Simulation summary

Task: estimate the r²SCAN+rVV10 result for MgGa3As3Te (space group R3m).
Answer: shear modulus 32 GPa and Young's modulus 81 GPa

Q: What does r²SCAN+rVV10 give for Sc5SiS4 (space group I4/m)?
A: The shear modulus is 65 GPa and the Young's modulus is 161 GPa.

Task: estimate the r2SCAN result for Hf2C (space group Fd-3m).
Answer: shear modulus 79.1 GPa and Young's modulus 202 GPa

Q: What does r²SCAN+rVV10 give for LiCN5H2 (space group P2_1/c)?
A: The shear modulus is 14 GPa and the Young's modulus is 37 GPa.

Task: estimate the r2SCAN result for CaFe2O4 (space group Pnma).
Answer: shear modulus 92 GPa and Young's modulus 235 GPa

Task: estimate the PBEsol result for FeHf48Mg15N16 (space group Fmm2).
Answer: shear modulus 74 GPa and Young's modulus 185 GPa

Q: What does r2SCAN give for Co7Fe (space group Im-3m)?
A: The shear modulus is 108 GPa and the Young's modulus is 275 GPa.

Q: What does r²SCAN+rVV10 give for Be4MgTe5 (space group I-4m2)?
A: The shear modulus is 31 GPa and the Young's modulus is 79 GPa.

Task: estimate the r²SCAN+U+rVV10 result for dimolybdenum trioxide (Mo2O3) (space group R-3c).
Answer: shear modulus 57 GPa and Young's modulus 155 GPa

Task: estimate the r2SCAN result for ScCo6As4 (space group P-6m2).
Answer: shear modulus 84 GPa and Young's modulus 214 GPa

Q: What does r2SCAN give for Ga2Pd2Mg7 (space group C2/m)?
A: The shear modulus is 37 GPa and the Young's modulus is 94 GPa.

Q: What does r2SCAN give for La11Y12SbO48 (space group Cm)?
A: The shear modulus is 56 GPa and the Young's modulus is 147 GPa.

Task: estimate the r2SCAN result for Hf2InB (space group P63/mmc).
Answer: shear modulus 72 GPa and Young's modulus 177 GPa

Q: What does r²SCAN+rVV10 give for NbSn4Cd3Cu8Te8Se8 (space group Cm)?
A: The shear modulus is 16 GPa and the Young's modulus is 44 GPa.

Q: What does r2SCAN give for yttrium disulfide (YS2) (space group P2_1/c)?
A: The shear modulus is 48 GPa and the Young's modulus is 120 GPa.

Task: estimate the r2SCAN result for Cr4GeS8 (space group F-43m).
Answer: shear modulus 40 GPa and Young's modulus 99 GPa